Task: estimate the GAM result for ordered PbSe0.5Te0.25S0.25 (Cm).
Answer: formation energy -0.4 eV per atom

Task: estimate the rMS-RPBEl result for RbBaSrO6Br (R3m) (remark: doubtful: it includes the strain energy of another functional's geometry).
Answer: formation energy -1.1 eV per atom

Task: estimate the GGA-PBEsol result for CaZnGa2Al (I-4m2).
Answer: elastic constant C33 157.6 GPa, elastic constant C44 55.40 GPa, Poisson's ratio (Hill average) 0.197, longitudinal speed of sound in a polycrystal 5.292 km/s, transverse speed of sound in a polycrystal 3.251 km/s and elastic Debye temperature 402.0 K

Task: estimate the r²SCAN result for ScNbCo4 (F-43m).
Answer: lattice constant a 6.717 Å, density 8.187 g/cm³, mean distance to the nearest neighbour 2.503 Å, shortest distance from Nb to its first shell of neighbours 2.786 Å and longest distance from Nb to its first shell of neighbours 2.909 Å